Calculated properties

crystal & system & theory & remark & result \\
\hline
a-InGaZnO$_{4}$ (6.9 OH/nm²) & band of the O-H stretch of OH bonded to Ga and In (one mode per cell) at the reacting site before the step O-H* + O-AlMe2* → (O)2AlMe* + CH4 (earlier: AlMe3 monomer binds at O-H and loses Me as CH4), simulation cell of 1.2 nm² & PBEsol & not checked against measurements; one small patch, and a learned potential made the glass; rough, from few k-points & IR intensity per cell summed over both in-plane directions 23 km/mol \\
β-Si$_{3}$N$_{4}$(0001) with 6.0 NH$_{2}$/nm² and 6.0 NH/nm² & band of the bend of NH bonded to two Si (2 modes per cell) at the reacting site before the step Mo(CO)6 → Mo(CO)5* + CO, simulation cell of 1.5 nm² & PBEsol & not checked against measurements & IR intensity per cell with the field normal to the surface 20 km/mol \\
HfO$_{2}$($\bar{1}$11) (monoclinic, hydroxylated, terminal OH 2.3/nm², bridging OH 2.3/nm²) & band of the skeletal bend at Mo bonded to Cl and four O (mixed with the skeletal bend at Hf bonded to seven O; one mode per cell) at the reacting site after the step O-H* + MoO2Cl2 → O-MoO2Cl* + HCl, simulation cell of 1.3 nm² & rev-vdW-DF2 & not checked against measurements; the product may have lower forms; less sure, as it couples to atoms that were held & IR intensity per cell with the field normal to the surface 0.2 km/mol \\
Ir(111) (clean) & band of the Ru-O stretch of O bonded to Ru (one mode per cell) at the reacting site after the step RuO4 → RuO3* + O*, simulation cell of 1.0 nm² & PBEsol & not checked against measurements; the product may have lower forms & IR intensity per cell with the field normal to the surface 68 km/mol \\
dimerized Si(100) slab (2×1 reconstruction, one terminal H per dimer atom) & band of the rock of CH3 bonded to C (mixed with the C-C stretch of CH3 bonded to C; rock of CH2 bonded to C and N; the higher in wavenumber of 2 such; 7 modes per cell) at the reacting site after the step Si-H* + Hf(NEt2)4 → Si-Hf(NEt2)3* + HNEt2, simulation cell of 1.2 nm² & r²SCAN+rVV10 & not checked against measurements; the product may have lower forms & IR intensity per cell with the field normal to the surface 9.0 km/mol \\
α-cristobalite SiO2(101) with 4.9 single silanols per nm² & band of the Si-O stretch of OH bonded to Si (mixed with the bend of OH bonded to Si; motion of the slab's own bonds; the lower in wavenumber of 2 such; 2 modes per cell) at the reacting site after the step Hf-O-H* + HfCl4 → Hf-O-HfCl3* + HCl (earlier: HfCl4 binds at O-H and loses Cl as HCl, then H2O replaces the grafted group's Cl with OH, releasing HCl (three times)), 1.6 nm² cell & PBEsol & not checked against measurements; the product may have lower forms & IR intensity per cell with the field normal to the surface 52 km/mol \\
Mo(110) (clean) & band of the antisymmetric deformation of CH3 bonded to Mo and Si (the higher in wavenumber of 2 such; 2 modes per cell) at the reacting site after the step SiHMe3 → SiMe3* + H*, simulation cell of 1.1 nm² & rev-vdW-DF2 & not checked against measurements; the product may have lower forms & IR intensity per cell with the field normal to the surface 0.3 km/mol \\
4H-SiC(0001) slab with one OH adsorbed on every first-layer Si atom & band of the symmetric C-H stretch of CH3 bonded to N (6 modes per cell) at the reacting site after the step O-H* + Hf(NMe2)4 → O-Hf(NMe2)3* + HNMe2, simulation cell of 1.0 nm² & rev-vdW-DF2 & not checked against measurements; an idealized termination; the product may have lower forms & IR intensity per cell with the field normal to the surface 120 km/mol \\
fluorinated α-Al2O3(1-102), with 8.2 terminal F and 8.2 bridging F per nm² & band of the Al-F stretch of F bonded to Al (the higher in wavenumber of 2 such; one mode per cell), simulation cell of 1.2 nm² & r²SCAN+rVV10 & not checked against measurements & IR intensity per cell with the field normal to the surface 610 km/mol \\
(10$\bar{1}$0) face of GaN whose topmost Ga atoms each carry one NH$_{2}$ and whose topmost N atoms each carry one H & band of the bend of NH bonded to three Ga (2 modes per cell) at the reacting site after the step N-H* + SiMe3(NMe2) → N-SiMe3* + HNMe2, simulation cell of 1.0 nm² & r²SCAN+rVV10 & not checked against measurements; the product may have lower forms & IR intensity per cell with the field normal to the surface 5.1 km/mol \\
Ru(0001) (clean) & band of the skeletal bend at C bonded to Ni and O (mixed with the skeletal bend at Ni bonded to three C and three Ru; 2 modes per cell) at the reacting site after the step Ni(CO)4 → Ni(CO)3* + CO*, simulation cell of 1.0 nm² & rev-vdW-DF2 & not checked against measurements; the product may have lower forms & IR intensity per cell with the field normal to the surface 0.1 km/mol \\
fluorinated β-Ga2O3(010), with 2.9 terminal F and 8.7 bridging F per nm² & band of the antisymmetric Ga-F stretch of F bonded to two Ga (4 modes per cell), simulation cell of 1.4 nm² & PBEsol & not checked against measurements & IR intensity per cell with the field normal to the surface 54 km/mol \\
otherwise clean Si0.75Ge0.25(001)-2×1 & band of the bend of SiH bonded to three Si (mixed with the bend of SiH bonded to Ge and two Si; 2 modes per cell) at the reacting site before the step H* + H* → H2(g) (at the two atoms of one dimer (Si-H and Si-H)), simulation cell of 2.4 nm² & PBEsol & not checked against measurements; rough, from few k-points & IR intensity per cell summed over both in-plane directions 1100 km/mol \\
TiN(111) with a full layer of O on the sites of the next N layer and H on one O in three & band of the Mo-O stretch of O bonded to Mo and three Ti (mixed with the symmetric Ti-O stretch of O bonded to Mo and three Ti; one mode per cell) at the reacting site after the step O-H* + MoO2Cl2 → O-MoO2Cl* + HCl, simulation cell of 0.9 nm² & PBEsol & not checked against measurements; an idealized termination; the product may have lower forms & IR intensity per cell with the field normal to the surface 0.3 km/mol \\
bare GaAs(110) & band of the symmetric C-H stretch of CH3 bonded to N (2 modes per cell) at the reacting site after the step SiMe3(NMe2) → SiMe3* + NMe2*, 1.4 nm² cell & rev-vdW-DF2 & not checked against measurements; the product may have lower forms & IR intensity per cell with the field normal to the surface 21 km/mol \\
bare Ge(100), with buckled dimers (p(2×2)) & band of the rock of CH3 bonded to N (the 2nd highest in wavenumber of 4 such; one mode per cell) at the reacting site after the step SiMe3(NMe2) → SiMe3* + NMe2*, 1.3 nm² cell & r²SCAN+rVV10 & not checked against measurements; the product may have lower forms & IR intensity per cell with the field normal to the surface 2.0 km/mol \\